Simulation summary

When Zn2SnSiP4 (I-4) (anion: P) is calculated with r²SCAN, the ΔE$_{hydrolysis}$ (to PH$_3$) is -1.32 eV per H₂O.